First-principles data

Task: estimate the AMSET without the carriers' screening of phonons (r2SCAN's bands fitted to HSE06's, with spin-orbit coupling) result for beta-CdP2 [P43212, No. 96].
Answer: p-type carrier mobility at 600 K computed with AMSET 19 cm²/Vs, AMSET power factor S²σ at optimal hole doping at 600 K 19.8 μW/(cm K²), Seebeck coefficient calculated with AMSET at 600 K and a hole concentration of 10¹⁹ cm⁻³ 483 μV/K, peak p-type ZT at 600 K with an assumed lattice thermal conductivity 0.85, μ_h (AMSET, 600 K, second-best axis) 14 cm²/Vs and hole POP scattering rate at 600 K (undoped crystal) 78.4 per ps

Task: estimate the AMSET, without screening, in r2SCAN with spin-orbit coupling result for GeS3Tl2 [P-1, No. 2] (temperature: 600, carriers: holes, doping: 19).
Answer: p-type carrier mobility at 600 K computed with AMSET 2 cm²/Vs, Seebeck coefficient calculated with AMSET at 600 K and a hole concentration of 10¹⁹ cm⁻³ 488 μV/K and AMSET power factor S²σ at optimal hole doping at 600 K 4.2 μW/(cm K²)

Task: estimate the AMSET without the carriers' screening of phonons (r2SCAN's bands fitted to HSE06's, with spin-orbit coupling) result for MgBe2Te3 [Cc].
Answer: p-type carrier mobility at 600 K computed with AMSET 38 cm²/Vs, AMSET power factor S²σ at optimal hole doping at 600 K 13.2 μW/(cm K²), Seebeck coefficient calculated with AMSET at 600 K and a hole concentration of 10¹⁹ cm⁻³ 366 μV/K, peak p-type ZT at 600 K with an assumed lattice thermal conductivity 0.53, μ_h (AMSET, 600 K, second-best axis) 33 cm²/Vs and hole POP scattering rate at 600 K (undoped crystal) 75.7 per ps

Q: What does AMSET, without screening, in r2SCAN with spin-orbit coupling give for AcAs [Fm-3m] (temperature: 600, carriers: holes, doping: 19)?
A: The p-type carrier mobility at 600 K computed with AMSET is 32 cm²/Vs, the Seebeck coefficient calculated with AMSET at 600 K and a hole concentration of 10¹⁹ cm⁻³ is 142 μV/K and the AMSET power factor S²σ at optimal hole doping at 600 K is 26.9 μW/(cm K²).

Q: What does AMSET without the carriers' screening of phonons (r2SCAN's bands fitted to HSE06's, with spin-orbit coupling) give for rock-salt CdS [Fm-3m, No. 225] (temperature: 600, bands: hse06, carriers: holes, doping: 21)?
A: The p-type carrier mobility at 600 K computed with AMSET is 13 cm²/Vs, the μ_h (AMSET, 600 K, second-best axis) is 13 cm²/Vs, the relative contribution of polar optical phonons to hole scattering in the pure crystal at 600 K is 91 %, the hole POP scattering rate at 600 K (undoped crystal) is 252.6 per ps, the hole mobility calculated with AMSET at 600 K for a carrier concentration of 10²¹ cm⁻³ is 11 cm²/Vs and the electrical conductivity at a hole concentration of 10²¹ cm⁻³ and 600 K (AMSET) is 1772 S/cm.

Task: estimate the AMSET without the carriers' screening of phonons (r2SCAN's bands fitted to HSE06's, with spin-orbit coupling) result for Pb4S4SnTe [R3m, No. 160].
Answer: p-type carrier mobility at 600 K computed with AMSET 223 cm²/Vs, AMSET power factor S²σ at optimal hole doping at 600 K 9.3 μW/(cm K²), Seebeck coefficient calculated with AMSET at 600 K and a hole concentration of 10¹⁹ cm⁻³ 161 μV/K, peak p-type ZT at 600 K with an assumed lattice thermal conductivity 0.34, μ_h (AMSET, 600 K, second-best axis) 234 cm²/Vs and hole POP scattering rate at 600 K (undoped crystal) 67.7 per ps

Q: What does AMSET without the carriers' screening of phonons (r2SCAN's bands fitted to HSE06's, with spin-orbit coupling) give for antiperovskite BiCa3N [Pm-3m, No. 221]?
A: The p-type carrier mobility at 600 K computed with AMSET is 106 cm²/Vs, the AMSET power factor S²σ at optimal hole doping at 600 K is 6.7 μW/(cm K²), the Seebeck coefficient calculated with AMSET at 600 K and a hole concentration of 10¹⁹ cm⁻³ is 208 μV/K, the peak p-type ZT at 600 K with an assumed lattice thermal conductivity is 0.32, the μ_h (AMSET, 600 K, second-best axis) is 106 cm²/Vs and the hole POP scattering rate at 600 K (undoped crystal) is 88.4 per ps.

Q: What does AMSET without the carriers' screening of phonons (r2SCAN's bands fitted to HSE06's, with spin-orbit coupling) give for chalcopyrite AgGaTe2?
A: The p-type carrier mobility at 600 K computed with AMSET is 58 cm²/Vs, the AMSET power factor S²σ at optimal hole doping at 600 K is 18.8 μW/(cm K²), the Seebeck coefficient calculated with AMSET at 600 K and a hole concentration of 10¹⁹ cm⁻³ is 341 μV/K, the peak p-type ZT at 600 K with an assumed lattice thermal conductivity is 0.63, the μ_h (AMSET, 600 K, second-best axis) is 53 cm²/Vs and the hole POP scattering rate at 600 K (undoped crystal) is 57.0 per ps.

Q: What does AMSET without the carriers' screening of phonons (r2SCAN's bands fitted to HSE06's, with spin-orbit coupling) give for Sc2Se2Te [Immm, No. 71]?
A: The p-type carrier mobility at 600 K computed with AMSET is 45 cm²/Vs, the AMSET power factor S²σ at optimal hole doping at 600 K is 5.7 μW/(cm K²), the Seebeck coefficient calculated with AMSET at 600 K and a hole concentration of 10¹⁹ cm⁻³ is 238 μV/K, the peak p-type ZT at 600 K with an assumed lattice thermal conductivity is 0.22, the μ_h (AMSET, 600 K, second-best axis) is 31 cm²/Vs and the hole POP scattering rate at 600 K (undoped crystal) is 115.1 per ps.

Task: estimate the AMSET without the carriers' screening of phonons (r2SCAN's bands fitted to HSE06's, with spin-orbit coupling) result for CdI2-type Br2Mg.
Answer: p-type carrier mobility at 600 K computed with AMSET 2 cm²/Vs, AMSET power factor S²σ at optimal hole doping at 600 K 2.7 μW/(cm K²), Seebeck coefficient calculated with AMSET at 600 K and a hole concentration of 10¹⁹ cm⁻³ 437 μV/K, peak p-type ZT at 600 K with an assumed lattice thermal conductivity 0.13, μ_h (AMSET, 600 K, second-best axis) 1 cm²/Vs and hole POP scattering rate at 600 K (undoped crystal) 573.6 per ps

Task: estimate the AMSET without the carriers' screening of phonons (r2SCAN's bands fitted to HSE06's, with spin-orbit coupling) result for MgS2Zn [P-4m2, No. 115].
Answer: p-type carrier mobility at 600 K computed with AMSET 5 cm²/Vs, AMSET power factor S²σ at optimal hole doping at 600 K 13.1 μW/(cm K²), Seebeck coefficient calculated with AMSET at 600 K and a hole concentration of 10¹⁹ cm⁻³ 518 μV/K, peak p-type ZT at 600 K with an assumed lattice thermal conductivity 0.50, μ_h (AMSET, 600 K, second-best axis) 5 cm²/Vs and hole POP scattering rate at 600 K (undoped crystal) 270.0 per ps

Task: estimate the AMSET without the carriers' screening of phonons (r2SCAN's bands fitted to HSE06's, with spin-orbit coupling) result for Ag2CaTe2 [P-3m1, No. 164].
Answer: p-type carrier mobility at 600 K computed with AMSET 17 cm²/Vs, AMSET power factor S²σ at optimal hole doping at 600 K 10.4 μW/(cm K²), Seebeck coefficient calculated with AMSET at 600 K and a hole concentration of 10¹⁹ cm⁻³ 348 μV/K, peak p-type ZT at 600 K with an assumed lattice thermal conductivity 0.39, μ_h (AMSET, 600 K, second-best axis) 18 cm²/Vs and hole POP scattering rate at 600 K (undoped crystal) 176.5 per ps

Q: What does AMSET without the carriers' screening of phonons (r2SCAN's bands fitted to HSE06's, with spin-orbit coupling) give for Cu2S2Se2SiZn [P1, No. 1] (temperature: 600, bands: hse06, carriers: holes, doping: 19)?
A: The p-type carrier mobility at 600 K computed with AMSET is 14 cm²/Vs, the μ_h (AMSET, 600 K, second-best axis) is 12 cm²/Vs, the relative contribution of polar optical phonons to hole scattering in the pure crystal at 600 K is 96 %, the hole POP scattering rate at 600 K (undoped crystal) is 116.5 per ps, the μ_h (p = 10¹⁹ cm⁻³, 600 K, AMSET) is 10 cm²/Vs and the AMSET-predicted p-type electrical conductivity at a carrier density of 10¹⁹ cm⁻³ and T = 600 K is 16 S/cm.

Task: estimate the AMSET without the carriers' screening of phonons (r2SCAN's bands fitted to HSE06's, without spin-orbit coupling) result for AsP2Sr3 [P-62m, No. 189] (temperature: 600, bands: hse06, carriers: holes, doping: 19).
Answer: p-type carrier mobility at 600 K computed with AMSET 12 cm²/Vs, μ_h (AMSET, 600 K, second-best axis) 9 cm²/Vs, relative contribution of polar optical phonons to hole scattering in the pure crystal at 600 K 97 %, hole POP scattering rate at 600 K (undoped crystal) 211.9 per ps, μ_h (p = 10¹⁹ cm⁻³, 600 K, AMSET) 11 cm²/Vs and AMSET-predicted p-type electrical conductivity at a carrier density of 10¹⁹ cm⁻³ and T = 600 K 17 S/cm

Q: What does AMSET without the carriers' screening of phonons (r2SCAN's bands fitted to HSE06's, with spin-orbit coupling) give for INaNiO6 [P312, No. 149]?
A: The p-type carrier mobility at 600 K computed with AMSET is 0.0 cm²/Vs, the AMSET power factor S²σ at optimal hole doping at 600 K is 2.8 μW/(cm K²), the Seebeck coefficient calculated with AMSET at 600 K and a hole concentration of 10¹⁹ cm⁻³ is 663 μV/K, the peak p-type ZT at 600 K with an assumed lattice thermal conductivity is 0.16, the μ_h (AMSET, 600 K, second-best axis) is 0.0 cm²/Vs and the hole POP scattering rate at 600 K (undoped crystal) is 653.4 per ps.

Task: estimate the AMSET without the carriers' screening of phonons (r2SCAN's bands fitted to HSE06's, with spin-orbit coupling) result for chalcopyrite ZnSnP2 [I-42d].
Answer: p-type carrier mobility at 600 K computed with AMSET 86 cm²/Vs, AMSET power factor S²σ at optimal hole doping at 600 K 53.2 μW/(cm K²), Seebeck coefficient calculated with AMSET at 600 K and a hole concentration of 10¹⁹ cm⁻³ 420 μV/K, peak p-type ZT at 600 K with an assumed lattice thermal conductivity 1.32, μ_h (AMSET, 600 K, second-best axis) 86 cm²/Vs and hole POP scattering rate at 600 K (undoped crystal) 38.0 per ps

Task: estimate the AMSET without the carriers' screening of phonons (r2SCAN's bands fitted to HSE06's, with spin-orbit coupling) result for orthorhombic GaLiSe2.
Answer: p-type carrier mobility at 600 K computed with AMSET 8 cm²/Vs, AMSET power factor S²σ at optimal hole doping at 600 K 4.5 μW/(cm K²), Seebeck coefficient calculated with AMSET at 600 K and a hole concentration of 10¹⁹ cm⁻³ 385 μV/K, peak p-type ZT at 600 K with an assumed lattice thermal conductivity 0.22, μ_h (AMSET, 600 K, second-best axis) 6 cm²/Vs and hole POP scattering rate at 600 K (undoped crystal) 213.6 per ps

Task: estimate the AMSET without the carriers' screening of phonons (r2SCAN's bands fitted to HSE06's, with spin-orbit coupling) result for AlKTe2 [I4/mcm, No. 140].
Answer: p-type carrier mobility at 600 K computed with AMSET 7 cm²/Vs, AMSET power factor S²σ at optimal hole doping at 600 K 10.1 μW/(cm K²), Seebeck coefficient calculated with AMSET at 600 K and a hole concentration of 10¹⁹ cm⁻³ 472 μV/K, peak p-type ZT at 600 K with an assumed lattice thermal conductivity 0.46, μ_h (AMSET, 600 K, second-best axis) 7 cm²/Vs and hole POP scattering rate at 600 K (undoped crystal) 236.7 per ps

Task: estimate the AMSET without the carriers' screening of phonons (r2SCAN's bands fitted to HSE06's, with spin-orbit coupling) result for Cd4SeTe3 [P-43m, No. 215].
Answer: p-type carrier mobility at 600 K computed with AMSET 20 cm²/Vs, AMSET power factor S²σ at optimal hole doping at 600 K 10.0 μW/(cm K²), Seebeck coefficient calculated with AMSET at 600 K and a hole concentration of 10¹⁹ cm⁻³ 379 μV/K, peak p-type ZT at 600 K with an assumed lattice thermal conductivity 0.44, μ_h (AMSET, 600 K, second-best axis) 20 cm²/Vs and hole POP scattering rate at 600 K (undoped crystal) 132.9 per ps

Q: What does AMSET without the carriers' screening of phonons (r2SCAN's bands fitted to HSE06's, with spin-orbit coupling) give for K2Se2Zn [Ibam, No. 72]?
A: The p-type carrier mobility at 600 K computed with AMSET is 1 cm²/Vs, the AMSET power factor S²σ at optimal hole doping at 600 K is 1.8 μW/(cm K²), the Seebeck coefficient calculated with AMSET at 600 K and a hole concentration of 10¹⁹ cm⁻³ is 527 μV/K, the peak p-type ZT at 600 K with an assumed lattice thermal conductivity is 0.10, the μ_h (AMSET, 600 K, second-best axis) is 1 cm²/Vs and the hole POP scattering rate at 600 K (undoped crystal) is 755.3 per ps.

Task: estimate the AMSET without the carriers' screening of phonons (r2SCAN's bands fitted to HSE06's, with spin-orbit coupling) result for Zn2SiSe4 [I-4] (temperature: 600, bands: hse06, carriers: holes, doping: 19).
Answer: p-type carrier mobility at 600 K computed with AMSET 12 cm²/Vs, μ_h (AMSET, 600 K, second-best axis) 13 cm²/Vs, relative contribution of polar optical phonons to hole scattering in the pure crystal at 600 K 94 %, hole POP scattering rate at 600 K (undoped crystal) 160.5 per ps, μ_h (p = 10¹⁹ cm⁻³, 600 K, AMSET) 10 cm²/Vs and AMSET-predicted p-type electrical conductivity at a carrier density of 10¹⁹ cm⁻³ and T = 600 K 16 S/cm

Task: estimate the AMSET without the carriers' screening of phonons (r2SCAN's bands fitted to HSE06's, with spin-orbit coupling) result for AgGaO2 [Pna21, No. 33].
Answer: p-type carrier mobility at 600 K computed with AMSET 0.0 cm²/Vs, AMSET power factor S²σ at optimal hole doping at 600 K 1.4 μW/(cm K²), Seebeck coefficient calculated with AMSET at 600 K and a hole concentration of 10¹⁹ cm⁻³ 636 μV/K, peak p-type ZT at 600 K with an assumed lattice thermal conductivity 0.08, μ_h (AMSET, 600 K, second-best axis) 0.0 cm²/Vs and hole POP scattering rate at 600 K (undoped crystal) 729.8 per ps

Task: estimate the AMSET without the carriers' screening of phonons (r2SCAN's bands fitted to HSE06's, with spin-orbit coupling) result for AlCdSbTe [R3m, No. 160].
Answer: p-type carrier mobility at 600 K computed with AMSET 63 cm²/Vs, AMSET power factor S²σ at optimal hole doping at 600 K 16.3 μW/(cm K²), Seebeck coefficient calculated with AMSET at 600 K and a hole concentration of 10¹⁹ cm⁻³ 316 μV/K, peak p-type ZT at 600 K with an assumed lattice thermal conductivity 0.52, μ_h (AMSET, 600 K, second-best axis) 80 cm²/Vs and hole POP scattering rate at 600 K (undoped crystal) 58.7 per ps

Task: estimate the AMSET without the carriers' screening of phonons (r2SCAN's bands fitted to HSE06's, with spin-orbit coupling) result for CuK2NbS4 [Fddd, No. 70].
Answer: p-type carrier mobility at 600 K computed with AMSET 1 cm²/Vs, AMSET power factor S²σ at optimal hole doping at 600 K 4.3 μW/(cm K²), Seebeck coefficient calculated with AMSET at 600 K and a hole concentration of 10¹⁹ cm⁻³ 583 μV/K, peak p-type ZT at 600 K with an assumed lattice thermal conductivity 0.23, μ_h (AMSET, 600 K, second-best axis) 0.0 cm²/Vs and hole POP scattering rate at 600 K (undoped crystal) 794.9 per ps

Task: estimate the AMSET without the carriers' screening of phonons (r2SCAN's bands fitted to HSE06's, with spin-orbit coupling) result for half-Heusler RhSnTa.
Answer: p-type carrier mobility at 600 K computed with AMSET 15 cm²/Vs, AMSET power factor S²σ at optimal hole doping at 600 K 69.6 μW/(cm K²), Seebeck coefficient calculated with AMSET at 600 K and a hole concentration of 10¹⁹ cm⁻³ 552 μV/K, peak p-type ZT at 600 K with an assumed lattice thermal conductivity 1.41, μ_h (AMSET, 600 K, second-best axis) 15 cm²/Vs and hole POP scattering rate at 600 K (undoped crystal) 72.4 per ps

Q: What does AMSET without the carriers' screening of phonons (r2SCAN's bands fitted to HSE06's, with spin-orbit coupling) give for Br2NbSe2 [P-1, No. 2]?
A: The p-type carrier mobility at 600 K computed with AMSET is 3 cm²/Vs, the AMSET power factor S²σ at optimal hole doping at 600 K is 3.7 μW/(cm K²), the Seebeck coefficient calculated with AMSET at 600 K and a hole concentration of 10¹⁹ cm⁻³ is 505 μV/K, the peak p-type ZT at 600 K with an assumed lattice thermal conductivity is 0.21, the μ_h (AMSET, 600 K, second-best axis) is 2 cm²/Vs and the hole POP scattering rate at 600 K (undoped crystal) is 213.6 per ps.

Q: What does AMSET without the carriers' screening of phonons (r2SCAN's bands fitted to HSE06's, with spin-orbit coupling) give for Ca3Se4Sn [P4/mmm, No. 123]?
A: The p-type carrier mobility at 600 K computed with AMSET is 76 cm²/Vs, the AMSET power factor S²σ at optimal hole doping at 600 K is 8.7 μW/(cm K²), the Seebeck coefficient calculated with AMSET at 600 K and a hole concentration of 10¹⁹ cm⁻³ is 251 μV/K, the peak p-type ZT at 600 K with an assumed lattice thermal conductivity is 0.43, the μ_h (AMSET, 600 K, second-best axis) is 114 cm²/Vs and the hole POP scattering rate at 600 K (undoped crystal) is 181.2 per ps.

Q: What does AMSET without the carriers' screening of phonons (r2SCAN's bands fitted to HSE06's, with spin-orbit coupling) give for MgCd2S3 [Imm2]?
A: The p-type carrier mobility at 600 K computed with AMSET is 5 cm²/Vs, the AMSET power factor S²σ at optimal hole doping at 600 K is 11.8 μW/(cm K²), the Seebeck coefficient calculated with AMSET at 600 K and a hole concentration of 10¹⁹ cm⁻³ is 491 μV/K, the peak p-type ZT at 600 K with an assumed lattice thermal conductivity is 0.45, the μ_h (AMSET, 600 K, second-best axis) is 4 cm²/Vs and the hole POP scattering rate at 600 K (undoped crystal) is 296.3 per ps.

Q: What does AMSET without the carriers' screening of phonons (r2SCAN's bands fitted to HSE06's, with spin-orbit coupling) give for CuGa3P2Se2 [P-4m2, No. 115]?
A: The p-type carrier mobility at 600 K computed with AMSET is 32 cm²/Vs, the AMSET power factor S²σ at optimal hole doping at 600 K is 22.1 μW/(cm K²), the Seebeck coefficient calculated with AMSET at 600 K and a hole concentration of 10¹⁹ cm⁻³ is 426 μV/K, the peak p-type ZT at 600 K with an assumed lattice thermal conductivity is 0.69, the μ_h (AMSET, 600 K, second-best axis) is 38 cm²/Vs and the hole POP scattering rate at 600 K (undoped crystal) is 68.4 per ps.

Q: What does AMSET without the carriers' screening of phonons (r2SCAN's bands fitted to HSE06's, with spin-orbit coupling) give for AlCuSeTe [Cc, No. 9]?
A: The p-type carrier mobility at 600 K computed with AMSET is 36 cm²/Vs, the AMSET power factor S²σ at optimal hole doping at 600 K is 15.6 μW/(cm K²), the Seebeck coefficient calculated with AMSET at 600 K and a hole concentration of 10¹⁹ cm⁻³ is 378 μV/K, the peak p-type ZT at 600 K with an assumed lattice thermal conductivity is 0.55, the μ_h (AMSET, 600 K, second-best axis) is 31 cm²/Vs and the hole POP scattering rate at 600 K (undoped crystal) is 61.9 per ps.

Task: estimate the AMSET without the carriers' screening of phonons (r2SCAN's bands fitted to HSE06's, with spin-orbit coupling) result for chalcopyrite AlCuS2.
Answer: p-type carrier mobility at 600 K computed with AMSET 7 cm²/Vs, AMSET power factor S²σ at optimal hole doping at 600 K 13.9 μW/(cm K²), Seebeck coefficient calculated with AMSET at 600 K and a hole concentration of 10¹⁹ cm⁻³ 502 μV/K, peak p-type ZT at 600 K with an assumed lattice thermal conductivity 0.50, μ_h (AMSET, 600 K, second-best axis) 6 cm²/Vs and hole POP scattering rate at 600 K (undoped crystal) 136.6 per ps

Q: What does AMSET without the carriers' screening of phonons (r2SCAN's bands fitted to HSE06's, with spin-orbit coupling) give for Ge2Se6Si [C2/c, No. 15]?
A: The p-type carrier mobility at 600 K computed with AMSET is 3 cm²/Vs, the AMSET power factor S²σ at optimal hole doping at 600 K is 3.4 μW/(cm K²), the Seebeck coefficient calculated with AMSET at 600 K and a hole concentration of 10¹⁹ cm⁻³ is 466 μV/K, the peak p-type ZT at 600 K with an assumed lattice thermal conductivity is 0.19, the μ_h (AMSET, 600 K, second-best axis) is 4 cm²/Vs and the hole POP scattering rate at 600 K (undoped crystal) is 228.4 per ps.